beta-Ga2O3 (C2/m), In on Ga's site next to Zn on Ga's site, charge -1, on the Ga site with 6 O at 1.94 to 2.07 Å by r2SCAN => Bader charge of O (one atom 1.4 Å from the defect's centre) -1.30 e, Bader charge of O (one atom 1.5 Å from the defect's centre) -1.30 e, Bader charge of O (one atom 2.4 Å from the defect's centre) -1.30 e, Bader charge of O (one atom 2.5 Å from the defect's centre) -1.30 e, Bader charge of O (one atom 2.6 Å from the defect's centre) -1.30 e, Bader charge of O (one atom 2.7 Å from the defect's centre) -1.31 e
bare Mo(110), O atom (bonded to C) of intact adsorbed Co(CO)3(NO), coverage 0.89 per nm² by r²SCAN on r²SCAN+rVV10 geometries => Bader charge of O (ground state) -1.13 e